First-principles data

| Crystal | Space group | Theory | Bulk elastic modulus [GPa] |
|---|---|---|---|
| SrY2Ag2Al7 | R-3m | r²SCAN | 82 |